Calculated properties

Rb2InBiI6 [R3]
functional: MS2
calculated band gap: 1.22 eV

IrSeBr [Pmmn, #59], keeping the IrSBr lattice
functional: HISS
calculated band gap: 1.65 eV